crystal, space group, system, functional, result, measured
Co₂KSe₃, P2₁/m, -, r²SCAN, formation energy -0.58 eV per atom, -
Hf2SnC MAX phase, P63/mmc, -, PBEsol, volume 16.9 Å³ per atom, -
Ir₅RhV₂, P4/mmm, (1 1 0)-oriented surface, r²SCAN, surface energy 3.19 J/m², -
Zn₆Au₄Ba, P6̄m2, (112̄1)-oriented surface, r²SCAN, surface energy 0.84 J/m², -
Y₂SbSe, Pmmn, -, r2SCAN+rVV10, density 5.91 g/cm³; energy above competing phases 9 meV/atom; cohesive energy 5.27 eV/atom; states at Fermi level 0.33 per eV per atom, -
CdCu₂SiSeS₃, Cm, -, r2SCAN+rVV10, formation energy -0.59 eV per atom, -
rock-salt EuO, -, (1 0 0)-oriented surface, r2SCAN+rVV10, work function 2.50 eV, EuO (Fm-3m): work function = 2 eV
Ti₁₆Bi₇YO₄₄, P1, -, r2SCANh, formation energy -2.86 eV per atom, -